According to HSE06 hybrid DFT, interstitial Pt in wurtzite GaN in P63mc (charge +3, spin 1/2, about C1 symmetry, nucleus: Ga with 4 N at 1.82 to 2.08 Å and 1 Pt at 2.40 Å, 2.4 Å from the atom with the most spin) (remark: this charge is never the stable one; the isotropic part lacks core polarization) has a ⁶⁹Ga isotropic hyperfine coupling of -32.2 MHz and a b(⁶⁹Ga) (axial hf term, A∥ = a + 2b) of 1.31 MHz.
At the r²SCAN on HSE06 geometries level, a Li substitutional on Ga in β-Ga2O3 (charge +1, spin 3/2, on the Ga site with 4 O at a mean 1.84 Å, about Cs symmetry, nucleus: Ga with 4 O at 1.82 to 1.89 Å, 3.54 Å from the atom with the most spin, mean of 2 alike) (remark: the ground state is unsure; the isotropic part lacks core polarization; in a test radical the isotropic part was over 25% off the all-electron value) shows a ⁶⁹Ga isotropic hyperfine coupling of -26.6 MHz and a b(⁶⁹Ga) (axial hf term, A∥ = a + 2b) of 0.45 MHz.
At the r²SCAN on HSE06 geometries level, W in an interstitial position in zinc-blende GaAs (charge +3, spin 3/2, about Td symmetry, nucleus: Ga with 4 As at 2.44 to 2.47 Å, 6.23 Å from the atom with the most spin, mean of 12 alike) (remark: the isotropic part lacks core polarization; in a test radical the isotropic part was over 25% off the all-electron value) shows a ⁶⁹Ga isotropic hyperfine coupling of 1.77 MHz and a b(⁶⁹Ga) (axial hf term, A∥ = a + 2b) of 0.16 MHz.
At the r²SCAN on HSE06 geometries level, a Pd substitutional on Ga in 3C-GaP (charge 0, spin 3/2, about Td symmetry, nucleus: Ga with 4 P at 2.36 to 2.37 Å, 3.84 Å from the atom with the most spin, mean of 12 alike) (remark: the ground state is unsure; the isotropic part lacks core polarization; in a test radical the isotropic part was over 25% off the all-electron value) shows a ⁶⁹Ga isotropic hyperfine coupling of 6.93 MHz and a b(⁶⁹Ga) (axial hf term, A∥ = a + 2b) of 1.70 MHz.